Simulation summary

additional O atom adsorbed on the Si-terminated (112) surface of tetragonal WSi2 carrying 12.1 preadsorbed O per nm², slab area 1.24 × 10⁻¹⁴ cm² per cell
functional: rev-vdW-DF2
remark: the surface itself rearranges; the layer rearranges into a higher form than its reference, and a lower one may exist; may include a further rebuilding of the surface
shortest bond from adsorbate O to surface Si: 1.69 Å
shortest bond from adsorbate O to surface W: 1.94 Å